DFT results

1. tetragonal VTaSi [I4/mmm]: LDA calculated bandgap energy 0.0 eV
2. monoclinic Ag₂ZnS₂ [P2₁/c]: PET-OMAD-S (machine-learned potential) formation energy from the elements -0.2 eV per atom
3. beta-InSe, at p = 2 GPa: HSE06+D3 volume strain ε_V -7.261 %
4. triclinic BaBiSe₃ [P1̄]: PBEsol ρ_calc 6.194 g cm⁻³, mean nearest-neighbour distance 2.887 angstrom, a 6.523 angstrom, unit cell dimension b 7.425 angstrom, cell parameter along the c axis 7.619 angstrom, average Se-site bond length (2 nearest neighbors) 2.831 angstrom
5. tetragonal Pb₂YFe₃O₈ [P4/mmm]: r2SCAN volume 13 Å^3/atom
6. triclinic ordered CuIn₀.₅Al₀.₅S₁.₅Te₀.₂₅Se₀.₂₅ [P1], at p = 1.5 GPa: r2SCAN conduction-band effective mass 0.18 mₑ
7. trigonal Hf₂VS₂Se₄ [P3̄m1], under uniaxial strain of -1.6% in the [0001] direction: r2SCAN+rVV10 net magnetic moment μ 0.1 μB per atom
8. rhombohedral ordered AsGaS₁.₅Te₁.₅ [R3m]: rev-vdW-DF2 formation energy from the elements -0.3 eV per atom
9. tetragonal K₂LiScBr₆ [P4/mbm]: PBEsol conduction-band effective mass 0.96 mₑ
10. rhombohedral Nb₃Ru₂Mo₂ [R3̄m]: PBEsol lowest optical-branch frequency at the BZ center (negative for an imaginary mode) 128.1 1/cm
11. tetragonal ordered Sn₀.₅Ge₀.₅Se₂ [P4̄2c]: PBEsol orientationally averaged effective hole mass (harmonic average) 0.208 mₑ, modulus of rigidity (Hill average) 9.01 GPa, E_Hill 23.75 GPa, C11 35.01 GPa, C12 6.78 GPa
12. trigonal IrNi₃Cu₆Al₂ [P3m1]: PBEsol volume 12 Å^3/atom
13. hexagonal YPt₂Sn [P6₃/mmc]: rMS-RPBEl formation energy from the elements -1.1 eV per atom
14. trigonal HfTaSi₂C₄ [P3m1]: LDA (VWN) electronic density of states near the Fermi level (within about 0.2 eV) 0.368 states/eV per atom
15. tetragonal MnAuLi [I4mm]: PET-OMat-S (machine-learned potential) lowest optical-branch frequency at the BZ center (negative for an imaginary mode) 149.2 1/cm
16. monoclinic C₆H₁₄Cl₄CoP₂ [P2₁/c]: r2SCAN+rVV10 net magnetic moment μ 0.1 μB per atom